Simulation summary

crystal	symmetry	system	theory	mean transverse strain [%]
trigonal ordered CdS0.5Se0.5	No. 156	+3% axial strain in the [0001] direction	GGA-PBE	-0.878
rhombohedral PtPd4	No. 166	+2% axial strain in the [0001] direction	GGA-PBEsol	-0.617